## KLiCdO2 [C2/m]
DFT (r2SCAN) results
remark: doubtful
reciprocal of the direction-averaged inverse hole effective mass: 2.307 mₑ

## tetragonal LiNaAl2Se4 [I-42m], fixed LiAgAl2Se4 cell
DFT (r2SCAN) results
reciprocal of the direction-averaged inverse hole effective mass: 1.279 mₑ
Hill-averaged shear modulus G_H: 11.05 GPa
E_VRH: 30.89 GPa
elastic tensor component C11: 64.20 GPa
elastic tensor component C12: 52.28 GPa